Calculated properties

Calculations on the reaction O-[C3H9Si]* + Ir(acac)3 → O-Ir(acac)2* + [C3H9Si]acac (Ir(acac)3 = tris(acetylacetonato)iridium) at a full inhibitor layer of (dimethylamino)trimethylsilane (bound by SiMe3(NMe2) + H* → SiC3H9* + C2H7N; 2.8 per nm²), less one molecule per cell, on amorphous SiO2 with 4.1 OH per nm² (1.45 nm² cell) with HSE06-D3(BJ)//r2SCAN+rVV10 (remark: not checked against measurements; one patch of a glass that a learned potential made; the slab has a lower form) yield a final-state energy with products adsorbed, relative to reactants at infinite separation of 1.66 eV and a ΔEr for non-interacting reactants going to non-interacting products of 2.41 eV. Calculations on AlN (wurtzite), Be content 8.33% and Ge content 8.33% of cation sites (zero stress, one Al40Be4Ge4N48 special quasirandom structure (SQS), single-domain) with HSE06 (remark: not checked against measurements) yield an elastic stiffness coefficient c11 (Voigt notation) of 402 GPa, an elastic stiffness coefficient c12 (Voigt notation) of 137 GPa, an elastic stiffness coefficient c13 (Voigt notation) of 107 GPa, an elastic stiffness coefficient c33 (Voigt notation) of 373 GPa and an elastic stiffness coefficient c44 (Voigt notation) of 121 GPa. Calculations on SiCl4 adsorbed on bare θ-TaN(0001), ending in Ta (coverage 1.12 per nm², reacted: split into SiCl (on Ta) and 3 × Cl (on Ta), 3 Si-Cl bonds opened) with r2SCAN+rVV10 (remark: this method missed its lab check; the surface is metastable, as it has a lower form; other products may be lower) yield a reactive chemisorption energy, gas-phase reference (negative = exothermic) of -7.72 eV. Calculations on ZrO2 in the tetragonal P42/nmc phase with 6.25% germanium substitution on the cation sublattice (in-plane cell vectors of the polar phase's (111) plane scaled by -2% biaxial strain, own orientation of lowest energy, one special quasi-random Zr30Ge2O64 cell) with r2SCAN+rVV10 (remark: this method missed its lab check) yield a ΔE vs. polar Pca21 film of -45.8 meV per formula unit. Calculations on the elementary step cyclo[C(C(C)(CH2))CCHC(CH2)CHCH]* + O* -> cyclo[C(C(C)(CH2))CCC(CH2)CHCH]* + OH* on the Ru(10-15) surface with RPBE//rev-vdW-DF2 (remark: not checked against measurements) yield a ΔE_rxn (species adsorbed separately) of 0.16 eV. With LDA, we obtain for Y-substituted rutile TiO2 (8-f.u. supercell, 2 Y_Ti, 1 oxygen vacancy) ((110) film, biaxial strain ε = -2%, minimum-energy configuration among those sampled, P1) (remark: not checked against measurements; for one orientation of the dopants) a strain energy referenced to the fully relaxed, stress-free cell of 34.3 meV per formula unit and an average in-plane stress σ_avg (> 0 for tension) of -6.4 GPa. With optB88-vdW//r2SCAN+rVV10, we obtain for the reaction Mo(cht)(CO)3 → C10H7MoO3* + H* (by C-H scission, on the surface's metal atoms; Mo(cht)(CO)3 = tricarbonyl(cycloheptatriene)molybdenum) at a full inhibitor layer of butylphosphonic acid (bound by BuPO3H2 → PC4H10O3* + ½ H2; 5.6 per nm²), less one molecule per cell, on clean (100) surface of TiN (surface cell area 1.78 nm²) (remark: not checked against measurements; from a constrained structure, not a true saddle) an apparent activation energy relative to the separated reactants of 3.75 eV and a transition-state energy difference between the inhibited and uninhibited surfaces (inhibited − uninhibited, each at its best site) of 4.20 eV. With PBEsol, we obtain for the bcc W(110)/Ta-terminated rocksalt TaN(111)/bcc W(110) heterostructure with a TaN thickness of 3 atomic planes (bottom-to-top order, 6:5:6 commensurate interface supercell (surface cells per layer), max. strain 1.3%, layer-to-layer twist of close-packed rows 19°, then 19°) (remark: the same calculation in r2SCAN missed its lab check; an idealized interface) a thermodynamic work of adhesion, upper tungsten on TaN of 5.64 J m-2.